First-principles data

We ran PBEsol on YAuS₂ (space group No. 166) and found that its density is 5.594 g/cm³, its mean distance to the nearest neighbour is 2.382 Å, its lattice constant a is 4.056 Å, its lattice constant c is 21.87 Å and its mean distance from the S site to its first shell of neighbours is 2.270 Å.
We ran r2SCAN+D3(BJ)-ATM on BaGa2S2Te2 (space group Cccm) and found that its electron effective mass is 0.42 electron masses.
When Ba₂ScO₃ (space group No. 71) (uniaxial [001] strain of +0.75%) is calculated with HSE06, the lowest optical phonon at the zone centre (negative if imaginary) is 80.41 cm⁻¹.
We ran LDA on B2 IrAl (space group No. 221) (uniaxial [001] strain of -2.25%) and found that its lowest optical phonon at the zone centre (negative if imaginary) is 298.3 cm⁻¹.
When LaInSi (space group No. 47) is calculated with PET-MAD-S 1.6 (machine-learned potential), the formation energy is -0.6 eV per atom.
We ran r2SCAN on Cd₆Se₄TeS (space group No. 8) and found that its electron effective mass is 0.10 electron masses.
We ran PET-OMat-S (machine-learned potential) on LiTaPtCd (space group No. 216) and found that its volume is 16 Å³ per atom.
When HfTaAl₄ (space group No. 216) (lattice fixed to that of HfZrAl₄) is calculated with HSE06, the density of states within about 0.2 eV of the Fermi level is 0.413 states/eV per atom.
We ran HSE06 on ordered Al₀.₄Ga₀.₆P₀.₈Sb₀.₂ (space group No. 160) and found that its formation energy is -0.5 eV per atom.
We ran r2SCAN on YSc₂In₂N₅ (space group No. 8) and found that its lowest optical phonon at the zone centre (negative if imaginary) is 119.7 cm⁻¹, its mean electronic relative permittivity is 8.380 and its long-wavelength refractive index (mean over directions) is 2.895.
We ran PBEsol on HfGeO₄ (space group No. 119) and found that its bulk modulus is 187 GPa. In the lab, HfGeO4 (I41/a) shows a bulk modulus of 242 GPa.
We ran r2SCAN+D3(BJ) on GeO2 (space group Ima2) and found that its calculated band gap is 4.5 eV. In experiments on GeO2 (rutile, P42/mnm), the band gap is 4.68 eV.